PET-MAD (a learned potential, grain ang: 20, relaxed ang: 14) predicts that the Ru (10-14) grain boundary (structure 2) has a grain boundary energy of 1.57 J m-2 and an excess volume of 0.237 Å.